| crystal | symmetry | system | method | remark | ⁶⁹Ga quadrupole coupling constant [MHz] | net unpaired spin inside the atomic Voronoi polyhedron [electrons] |
|---|---|---|---|---|---|---|
| monoclinic Ga2O3 | - | vacancy-fluorine pair (V_Ga–F_O), charge -1, spin 1/2, on the Ga site with 4 O at a mean 1.84 Å and the O site with 3 Ga at a mean 1.91 Å, about Cs symmetry, nucleus: Ga with 4 O at 1.83 to 1.87 Å, 3.23 Å from the atom with the most spin, mean of 2 alike | PBEsol on HSE06 geometries | - | 15.3 | -0.001 |
| GaN | - | gallium-on-nitrogen antisite defect, charge +2, spin 1, about C3v symmetry, nucleus: Ga with 3 N at 1.90 to 1.92 Å and 1 Ga at 2.37 Å, 2.37 Å from the atom with the most spin, mean of 3 alike | DD-PBE0 on HSE06 geometries | - | 41.7 | 0.171 |
| InGaZnO4 | P2/m | Hf on In's site next to a vacancy of Zn, Ga and Zn ordered in rows, charge 0, spin 1/2, on the In site with 6 O at a mean 2.19 Å, about C1 symmetry, nucleus: Ga with 5 O at 1.87 to 2.18 Å, 1.89 Å from the atom with the most spin | r2SCAN on HSE06 geometries | this charge is never the stable one | -9.22 | -0.010 |